DFT results

Cu₅Sb₂ (Ibam, no. 72) / r²SCAN / plasma energy 5.00 eV / root-mean-square Fermi velocity 6.97 ×10⁵ m/s / ρλ 14.5 ×10⁻¹⁶ Ω m² / plasma frequency along the direction where it is lowest 4.85 eV / Drude plasma energy (maximum over directions) 5.28 eV / product of bulk resistivity and mean free path (ρ0λ) along the optimal axis 13.1 ×10⁻¹⁶ Ω m²
SnRh₄As₃ (Imm2, no. 44) / r²SCAN / plasma energy 3.14 eV / root-mean-square Fermi velocity 4.13 ×10⁵ m/s / ρλ 23.2 ×10⁻¹⁶ Ω m² / plasma frequency along the direction where it is lowest 2.88 eV / Drude plasma energy (maximum over directions) 3.50 eV / product of bulk resistivity and mean free path (ρ0λ) along the optimal axis 19.0 ×10⁻¹⁶ Ω m²
Ca₅Ge₃F (I4/mcm, no. 140) / r²SCAN / plasma energy 1.36 eV / root-mean-square Fermi velocity 2.07 ×10⁵ m/s / ρλ 61.0 ×10⁻¹⁶ Ω m² / plasma frequency along the direction where it is lowest 1.11 eV / Drude plasma energy (maximum over directions) 1.75 eV / product of bulk resistivity and mean free path (ρ0λ) along the optimal axis 37.8 ×10⁻¹⁶ Ω m²
SrLaN4 (C2) / r²SCAN / plasma energy 4.64 eV / root-mean-square Fermi velocity 5.07 ×10⁵ m/s / ρλ 12.2 ×10⁻¹⁶ Ω m² / plasma frequency along the direction where it is lowest 2.78 eV / Drude plasma energy (maximum over directions) 5.46 eV / product of bulk resistivity and mean free path (ρ0λ) along the optimal axis 8.99 ×10⁻¹⁶ Ω m²